When the (0001) surface of SiO2 [P6/mmm] is calculated with r2SCAN, the specific surface energy is 0.01 J/m2. As measured, SiO2 (phase not stated) has a mean surface energy of 0.287 J/m² (surface free energy in vacuo).
We ran a learned potential, on slabs that it relaxed and DFT didn't on Mn5Ge2Si [Cmcm, orthorhombic] and found that its area-weighted surface energy of the Wulff shape (MLIP-relaxed slabs, no DFT relaxation) is 1.73 J/m2, its relative area of the predominant {hkl} family on the equilibrium crystal shape (ECS), from MLIP-optimized slabs without DFT reoptimization is 17 %, its equilibrium crystal shape (ECS) flatness (slabs relaxed by ML potential, not DFT) is 1.14, its equilibrium crystal shape (ECS) elongation from MLFF-relaxed slabs without DFT relaxation is 1.02 and its sphericity Ψ of the Wulff construction from slabs optimized with a machine-learned interatomic potential and not with DFT is 0.98.